Calculations on V2C [P-3m1] with phonons alone in r2SCAN, at 300 K yield a r2SCAN electron mean free path at 300 K, including any spin-orbit correction of 10.6 nm and a resistivity due to phonon scattering at 300 K, calculated with the r2SCAN functional and any correction for spin-orbit interaction of 24.14 μΩ·cm.
With anisotropic Eliashberg theory in r2SCAN, we obtain for Al3S4 [Fd-3m] a Tc (anisotropic Eliashberg, r2SCAN, any SOC correction included) of 0.5 K.
Calculations on Ba2CuScO4 [P4/mmm] with full matrix elements in PBEsol, on HSE06's bands yield a μe from full e–ph matrix elements of 10 cm² V⁻¹ s⁻¹.
Calculations on Mo3Se4 [R-3] with r2SCAN yield a calculated density of 6.46 g/cm^3, an energy above the convex hull of competing phases of 38 meV atom⁻¹, a cohesive energy Ec of 4.46 eV atom⁻¹ and an electronic density of states at the Fermi level N(EF) of 0.51 per eV per atom. Measurements on it find a density of 6.81 g/cm³ (rhombohedral Chevrel phase).
With HSE06, we obtain for Zn2GeSiN4 [P2_1, monoclinic] a calculated Eg^dir of 4.16 eV.
With r2SCAN, we obtain for Sc5Te3 [P6_3/mcm, hexagonal] a calculated density of 5.54 g/cm^3, an energy above the convex hull of competing phases of 110 meV atom⁻¹, a cohesive energy Ec of 4.29 eV atom⁻¹ and an electronic density of states at the Fermi level N(EF) of 0.55 per eV per atom.
With r2SCANh, we obtain for Ta2Ba4O9 [P-6, hexagonal] a magnetization M of 0.00 μ_B/atom.
With r2SCAN, we obtain for Rb2SeO4 [Pnma, orthorhombic] a magnetization M of 0.00 μ_B/atom.
With Boltzmann equation in the hybrid HSE06, with Al's mass set to 69.7, we obtain for AlIn2P3 [I-4m2, tetragonal] (temperature: 300, mass of: Al, mass: 69.7) a wave-like tunneling fraction of κL at 300 K from the HSE06 Boltzmann transport equation with one element's atomic mass altered of 0.07 %, a four-phonon scattering fraction for heat-carrying phonons at 300 K (BTE, HSE06, one element's mass changed) of 21.2 %, a Λ50% of κL accumulation (300 K, BTE, HSE06, one element's mass changed) of 505.8 nm, a κL along a at 300 K (HSE06 BTE, one element's mass changed) of 52.38 W m⁻¹ K⁻¹, a κph,b (300 K, HSE06 BTE, modified mass for one atomic species) of 52.38 W m⁻¹ K⁻¹ and a κph parallel to c at 300 K from the Peierls–Boltzmann equation at the HSE06 level, with one element assigned a different mass of 34.96 W m⁻¹ K⁻¹.
Calculations on NaKSe [Pnma, orthorhombic] with an independent-particle absorption spectrum (r2SCAN, shifted to HSE06's gap) yield a Vd of 12.1, an absorption onset (α = 1 μm⁻¹) of 3.06 eV, a long-wavelength birefringence in the independent-particle approximation of 0.021, a spread in the absorption edge across light polarizations of 0.11 eV, an index of refraction n(λ → ∞) at the independent-particle level of 1.94 and an electronic contribution to the relative permittivity at the independent-particle level of 3.76.
With r2SCAN, we obtain for Nb7RaO9 [P4/mmm, tetragonal] a modulus of elasticity in shear of 132 GPa and a Young's modulus of 328 GPa.
With r2SCAN, we obtain for D8m Mo5Si3(3 2 1) surface a γ_surf of 2.57 J/m².
With ensemble Monte Carlo (on r2SCAN's valleys corrected by HSE06), we obtain for Sn2MgNa2S6 [C2/m, monoclinic] an electron drift velocity at 100 kV/cm of 0.36 10⁷ cm/s.
Calculations on Nb4TaSb4 [I4/m, tetragonal] with r2SCAN+rVV10 yield an energy width of the hyperbolic regime of 0.00 eV, a metric chroma (C*) of 3, a lightness L* of 75, a colour coordinate a* of 0.00, a b* color value (+ yellow, − blue) of 3 and a lowest plasma energy ħω_p over all polarisations of 2.47 eV.
Calculations on Rb3CuSe2 [R-3c] with r2SCAN+rVV10 yield a volume per atom of 37.2 Å3/atom.
With PBEsol, we obtain for La3Sb2Te [Immm] a calculated density of 6.55 g/cm^3, an energy above the convex hull of competing phases of -3 meV atom⁻¹ and an electronic density of states at the Fermi level N(EF) of 0.35 per eV per atom.
With r2SCAN, we obtain for the (111) surface of Na2CaP4O12 [P4/nbm] (remark: may be polar) a γ_surf of 0.83 J/m².
With r2SCAN's bands fitted to HSE06's (with spin-orbit coupling), we obtain for thortveitite-type In2Ge2O7 [C2/m] a HSE06 band gap of the underlying bands, including spin–orbit coupling of 3.86 eV.
Calculations on BeCd3S4 [I-42m, tetragonal] with perturbation theory (r2SCAN) yield a high-frequency dielectric constant used as input to AMSET of 5.4.
With r2SCAN+rVV10, we obtain for HoCsTe2 [P6_3/mmc, hexagonal] an E_f of -1.65 eV atom⁻¹.
Calculations on BiAgOTe [P4/nmm, tetragonal] with r2SCAN yield an optical dielectric constant calculated with r2SCAN of 14.05.
Calculations on CoSnP2O8 [P2_1/m, monoclinic] with r2SCAN+U yield a modulus of elasticity in shear of 45 GPa and a Young's modulus of 103 GPa.
With r2SCAN's bands fitted to HSE06's (with spin-orbit coupling), we obtain for rhombohedral Bi2Te3 [R-3m, rhombohedral] (temperature: 300, bands: hse06, carriers: holes, doping: 19) a HSE06 band gap of the underlying bands, including spin–orbit coupling of 0.08 eV.
Calculations on SnTe [Cmcm, orthorhombic] with r2SCAN+rVV10 yield a calculated density of 6.46 g/cm^3, an energy above the convex hull of competing phases of 26 meV atom⁻¹ and a cohesive energy Ec of 3.24 eV atom⁻¹. Measurements on SnTe (Fm-3m) find a cohesive energy of 568 kJ/mol (heats of formation). Measurements on SnTe (rock salt, Fm-3m) find a density of 6.44 g/cm³ (300 K).